r²SCAN predicts that the (110) surface plane of Ca2In2Bi3 (C2/m) (slab thickness = 8.7 Å) has an average nearest-neighbor distance of 3.069 Å, a slab thickness between the outermost nuclei of 6.652 Å and a minimum nearest-neighbour distance of 2.957 Å. GGA-PBEsol gives the (110) surface plane of Ca2AuGa (P4/mmm) (slab thickness = 5.0 Å) an average nearest-neighbor distance of 2.940 Å, a slab thickness between the outermost nuclei of 2.855 Å and a minimum nearest-neighbour distance of 2.912 Å. HSE gives the (100) surface of NaAgF2 (C2/m) (5.4 Å film) an average nearest-neighbor distance of 2.086 Å, a slab thickness between the outermost nuclei of 3.641 Å and a minimum nearest-neighbour distance of 2.038 Å. HSE predicts that the (100) surface plane of Ca2MoN3 (P-1) (slab thickness = 9.8 Å) has an average nearest-neighbor distance of 2.012 Å, a slab thickness between the outermost nuclei of 8.807 Å and a minimum nearest-neighbour distance of 1.782 Å. GGA-PBEsol predicts that a thin (001)-oriented layer of Au2Ga5 (thickness: approx. 10 Å, indexing: ordered cell, substitution: Hg for outermost Au) has an average nearest-neighbor distance of 2.609 Å, a thickness d from the bottommost to the topmost atom of 8.302 Å and a shortest interatomic distance between a substituted site and the remainder of the film of 2.680 Å. r²SCAN predicts that the (110) surface plane of Mg2NiCu (Fm-3m) (slab thickness = 8.7 Å) has an average nearest-neighbor distance of 2.588 Å, a slab thickness between the outermost nuclei of 6.986 Å and a minimum nearest-neighbour distance of 2.535 Å. GGA-PBEsol gives the (110) surface plane of AgBi2F8 (C2/m) (slab thickness = 3.5 Å) an average nearest-neighbor distance of 2.139 Å, a slab thickness between the outermost nuclei of 2.667 Å and a minimum nearest-neighbour distance of 2.068 Å. HSE predicts that the (010) surface plane of Ag2SiTe3 (Cmc21) (slab thickness = 3.8 Å) has an average nearest-neighbor distance of 2.533 Å, a slab thickness between the outermost nuclei of 2.159 Å and a minimum nearest-neighbour distance of 2.416 Å. r²SCAN predicts that the (10-10) surface plane of Ag2CrO2 (P-3m1) (slab thickness = 7.6 Å) has an average nearest-neighbor distance of 2.042 Å, a slab thickness between the outermost nuclei of 6.760 Å and a minimum nearest-neighbour distance of 1.882 Å. GGA-PBEsol predicts that the (100) surface plane of Na2TlNbO4 (I-42m) (slab thickness = 11.8 Å) has an average nearest-neighbor distance of 2.060 Å, a slab thickness between the outermost nuclei of 10.69 Å and a minimum nearest-neighbour distance of 1.817 Å. r²SCAN predicts that the (110) surface plane of Ti2NbSn (Ama2) (slab thickness = 6.4 Å) has an average nearest-neighbor distance of 2.692 Å, a slab thickness between the outermost nuclei of 5.049 Å and a minimum nearest-neighbour distance of 2.588 Å. HSE predicts that the (100) surface plane of HgZn2SSe2 (I-4m2) (slab thickness = 6.0 Å) has an average nearest-neighbor distance of 2.416 Å, a slab thickness between the outermost nuclei of 4.580 Å and a minimum nearest-neighbour distance of 2.313 Å. GGA-PBEsol gives the (100) surface plane of HfSnSe2Te2 (C2/m) (slab thickness = 6.2 Å) an average nearest-neighbor distance of 2.775 Å, a slab thickness between the outermost nuclei of 3.619 Å and a minimum nearest-neighbour distance of 2.664 Å. GGA-PBEsol predicts that the (110) surface of AgCu4 (P4/nmm) (7.6 Å film) has an average nearest-neighbor distance of 2.462 Å, a slab thickness between the outermost nuclei of 6.142 Å and a minimum nearest-neighbour distance of 2.399 Å. HSE predicts that the (0001) surface plane of Cs2ThI6 (P-3m1) (slab thickness = 20.5 Å) has an average nearest-neighbor distance of 3.292 Å, a slab thickness between the outermost nuclei of 17.74 Å and a minimum nearest-neighbour distance of 3.051 Å. GGA-PBEsol gives a (001) film of Y3Cu2Zn4 (about 8 Å thick (on the ordered crystal's own axes), with Sc for the outermost Y) an average nearest-neighbor distance of 2.589 Å, a thickness d from the bottommost to the topmost atom of 5.334 Å and a shortest interatomic distance between a substituted site and the remainder of the film of 2.787 Å. HSE gives the (10-10) surface of MnSe (P63mc) (14.3 Å film) (remark: not the ground state) an average nearest-neighbor distance of 2.531 Å, a slab thickness between the outermost nuclei of 12.51 Å and a minimum nearest-neighbour distance of 2.442 Å. r²SCAN gives the (100) surface plane of V7Mo2 (C2/m) (slab thickness = 4.5 Å) an average nearest-neighbor distance of 2.479 Å, a slab thickness between the outermost nuclei of 2.659 Å and a minimum nearest-neighbour distance of 2.458 Å. GGA-PBEsol gives a (010) film of TiIr (about 8 Å thick ({110} on the underlying tetragonal axes), with Ni for the outermost Ir) an average nearest-neighbor distance of 2.515 Å, a thickness d from the bottommost to the topmost atom of 6.009 Å and a shortest interatomic distance between a substituted site and the remainder of the film of 2.448 Å. r²SCAN gives the (001) surface plane of AuCu2 (I41/amd) (slab thickness = 17.2 Å) an average nearest-neighbor distance of 2.605 Å, a slab thickness between the outermost nuclei of 15.25 Å and a minimum nearest-neighbour distance of 2.545 Å. r²SCAN predicts that the (110) surface plane of MgRuNiGa (F-43m) (slab thickness = 8.4 Å) has an average nearest-neighbor distance of 2.533 Å, a slab thickness between the outermost nuclei of 7.101 Å and a minimum nearest-neighbour distance of 2.470 Å. r²SCAN gives the (110) surface plane of Sr4Cu2Al3 (C2/m) (slab thickness = 15.5 Å) an average nearest-neighbor distance of 2.774 Å, a slab thickness between the outermost nuclei of 14.85 Å and a minimum nearest-neighbour distance of 2.333 Å. r²SCAN predicts that the (11-20) surface plane of TaTi2O6 (P-31m) (slab thickness = 9.9 Å) has an average nearest-neighbor distance of 1.886 Å, a slab thickness between the outermost nuclei of 9.427 Å and a minimum nearest-neighbour distance of 1.822 Å. r²SCAN gives the (001) surface plane of Ni2HfSi (Pmma) (slab thickness = 18.1 Å) an average nearest-neighbor distance of 2.412 Å, a slab thickness between the outermost nuclei of 16.36 Å and a minimum nearest-neighbour distance of 2.294 Å.